DFT results

Within r2SCAN, Ti migration along the fcc Rh Σ11 (113)[1-10] symmetric tilt GB (remark: this method missed its lab check) is found to have an E(substitutional Ti) − E(most stable Ti state there) of 0.00 eV and an energy of the Ti–vacancy complex on Rh sites above the most stable Ti configuration there of 1.44 eV. Ti diffusion along the Σ13 (31-40)[0001] symmetric tilt grain boundary in hcp Ru was studied in RPBE (remark: the same calculation in r2SCAN missed its lab check), where its E(substitutional Ti) − E(most stable Ti state there) equals 0.00 eV, its energy of the Ti–vacancy complex on Ru sites above the most stable Ti configuration there equals 1.42 eV and its excess energy of interstitial or interstitialcy Ti over the most favorable Ti state there equals 1.97 eV. Ti diffusion along the Σ11 (113)[1-10] symmetric tilt grain boundary in bcc Mo was studied in RPBE (remark: the same calculation in r2SCAN missed its lab check), where its E(substitutional Ti) − E(most stable Ti state there) equals 0.00 eV and its excess energy of interstitial or interstitialcy Ti over the most favorable Ti state there equals 1.27 eV. Ti diffusion in bulk Cu was studied in r2SCAN (remark: this method missed its lab check), where its E(substitutional Ti) − E(most stable Ti state there) equals 0.00 eV and its energy of the Ti–vacancy complex on Cu sites above the most stable Ti configuration there equals 1.14 eV.